Q: What does AM05 give for ordered Ga0.5Al0.5Bi [Pmc21] (remark: doubtful)?
A: The density of states within about 0.2 eV of the Fermi energy is 0.036 states/eV per atom.